Formula & Symmetry & System & Method & Density of states within about 0.2 eV of the Fermi energy [states/eV per atom] \\
\hline
(100)-oriented CoNiGeSi surface & #4 & 4.6 Å thick layer & DFT-PBE & 0.672 \\